## O6PbSr2Zr (space group P4mm)
PBE results
remark: doubtful
directional harmonic mean hole mass ⟨1/m_h*⟩⁻¹: 1.758 m_0

## Hf3ZrO8 (space group I-42m)
PBEsol results
remark: doubtful
directional harmonic mean hole mass ⟨1/m_h*⟩⁻¹: 1.284 m_0

## ordered Sc0.25In0.25Al0.5N (space group P4/mmm)
AM05 results
remark: doubtful
directional harmonic mean hole mass ⟨1/m_h*⟩⁻¹: 0.468 m_0

## InAlO3 (space group R32)
LDA results
remark: doubtful
directional harmonic mean hole mass ⟨1/m_h*⟩⁻¹: 1.767 m_0

## C2HfSi (space group P3m1), [0001] axis strained uniaxially by -2%
PBE results
directional harmonic mean hole mass ⟨1/m_h*⟩⁻¹: 1.976 m_0

## Si2GeO6 (space group C222), at 5 GPa
PBE results
remark: doubtful
directional harmonic mean hole mass ⟨1/m_h*⟩⁻¹: 2.747 m_0

## AlGeLaO6Ti (space group F-43m)
PBEsol results
remark: doubtful
directional harmonic mean hole mass ⟨1/m_h*⟩⁻¹: 1.204 m_0

## In2O3 (space group P3121)
r2SCAN results
remark: doubtful
directional harmonic mean hole mass ⟨1/m_h*⟩⁻¹: 1.983 m_0

## cotunnite-type CaH2 (space group Pnma)
WC results
directional harmonic mean hole mass ⟨1/m_h*⟩⁻¹: 1.794 m_0

## HgPbSe2, 2D slab, under an in-plane biaxial strain of -0.75%
PBEsol results
directional harmonic mean hole mass ⟨1/m_h*⟩⁻¹: 0.103 m_0
ΔE vs. the undeformed cell: 0.942 meV/atom
mean normal membrane stress (tension positive): -0.480 N/m

## CdZnSe2 (space group P-4m2)
PBE results
directional harmonic mean hole mass ⟨1/m_h*⟩⁻¹: 0.163 m_0

## O2Ti(B) (space group C2/m), [010] axis strained uniaxially by -2%
GFN1-xTB (tight binding) results
directional harmonic mean hole mass ⟨1/m_h*⟩⁻¹: 2.806 m_0
ΔE vs. the undeformed cell: 2.405 meV/atom
applied uniaxial stress (σ > 0 for tension): -3.692 GPa
experiment: unstrained TiO2 (anatase, I41/amd): hole mass = 0.8 m_e

## O8SiZr3 (space group P-43m), [110] axis strained uniaxially by +3.6%
GLLB-SC results
remark: doubtful
directional harmonic mean hole mass ⟨1/m_h*⟩⁻¹: 3.923 m_0

## ordered AlAs0.5Sb0.5 (space group P3m1)
PBEsol+D3 results
directional harmonic mean hole mass ⟨1/m_h*⟩⁻¹: 0.233 m_0
G_Hill: 32.68 GPa
Young's modulus (Voigt–Reuss–Hill average): 83.69 GPa
elastic stiffness coefficient c11: 109.5 GPa
elastic stiffness coefficient c12: 43.61 GPa

## SSeW, 2D slab, +3% in-plane uniaxial strain perpendicular to the shortest lattice vector, other dimensions fixed
RPBE results
directional harmonic mean hole mass ⟨1/m_h*⟩⁻¹: 0.408 m_0

## CdHgPCl (space group Pmm2)
PBEsol+D3 results
remark: doubtful
directional harmonic mean hole mass ⟨1/m_h*⟩⁻¹: 0.478 m_0